First-principles data

With PBEsol+DMFT, we obtain for Mg3HfRh8 in P3m1 a largest lasting magnetic moment of any d shell in the paramagnetic regime of 0.080 Bohr magnetons, a highest instantaneous on-site magnetic moment of the d electrons of 1.241 Bohr magnetons and a quasiparticle mass renormalization of 1.146.
With PBEsol+DMFT, we obtain for CrCu₃ in #59 (ε_biax = -1% in the (001) plane) a largest lasting magnetic moment of any d shell in the paramagnetic regime of 3.937 Bohr magnetons and a highest instantaneous on-site magnetic moment of the d electrons of 4.081 Bohr magnetons.
Calculations on NiWO₄ in #13 (ε_biax = +2% in the (010) plane, all other strains zero) with PBEsol+DMFT yield a largest lasting magnetic moment of any d shell in the paramagnetic regime of 1.855 Bohr magnetons and a highest instantaneous on-site magnetic moment of the d electrons of 1.899 Bohr magnetons.
Calculations on CrFePt₂ in #59 with PBEsol+DMFT yield a largest lasting magnetic moment of any d shell in the paramagnetic regime of 2.041 Bohr magnetons and a highest instantaneous on-site magnetic moment of the d electrons of 2.582 Bohr magnetons.
Calculations on CsTiI₃ in #194 with PBEsol+DMFT yield a largest lasting magnetic moment of any d shell in the paramagnetic regime of 1.780 Bohr magnetons and a highest instantaneous on-site magnetic moment of the d electrons of 2.052 Bohr magnetons.
Calculations on InTi₄NiSe₈ in #216 (lattice fixed to that of InCr₄NiSe₈) with PBEsol+DMFT yield a largest lasting magnetic moment of any d shell in the paramagnetic regime of 0.361 Bohr magnetons, a highest instantaneous on-site magnetic moment of the d electrons of 1.573 Bohr magnetons and a quasiparticle mass renormalization of 1.409.
With PBEsol+DMFT, we obtain for MnSe in #164 (ε_biax = +2% in the (0001) plane, all other strains zero) a largest lasting magnetic moment of any d shell in the paramagnetic regime of 4.778 Bohr magnetons and a highest instantaneous on-site magnetic moment of the d electrons of 4.800 Bohr magnetons.
With PBEsol+DMFT, we obtain for Mn₃Si in #223 a largest lasting magnetic moment of any d shell in the paramagnetic regime of 1.081 Bohr magnetons, a highest instantaneous on-site magnetic moment of the d electrons of 2.239 Bohr magnetons and a quasiparticle mass renormalization of 2.347.
With PBEsol+DMFT, we obtain for TaPd in #221 a largest lasting magnetic moment of any d shell in the paramagnetic regime of 0.030 Bohr magnetons, a highest instantaneous on-site magnetic moment of the d electrons of 0.844 Bohr magnetons and a quasiparticle mass renormalization of 1.017.
Calculations on Ni2Mo3O8 in P63mc (+2% biaxial strain in the (0001) plane) with PBEsol+DMFT (remark: doubtful: a label or description may not fit the structure that was computed) yield a largest lasting magnetic moment of any d shell in the paramagnetic regime of 1.879 Bohr magnetons and a highest instantaneous on-site magnetic moment of the d electrons of 1.925 Bohr magnetons.
Calculations on Mn₄AuSn₅ in #123 with PBEsol+DMFT yield a largest lasting magnetic moment of any d shell in the paramagnetic regime of 2.892 Bohr magnetons and a highest instantaneous on-site magnetic moment of the d electrons of 3.177 Bohr magnetons.
Calculations on Ni2SiS4 in Fd-3m with PBEsol+DMFT (remark: doubtful: the run may have ended in a false, metastable or unconverged electronic or spin state) yield a largest lasting magnetic moment of any d shell in the paramagnetic regime of 0.805 Bohr magnetons, a highest instantaneous on-site magnetic moment of the d electrons of 1.254 Bohr magnetons and a quasiparticle mass renormalization of 2.911.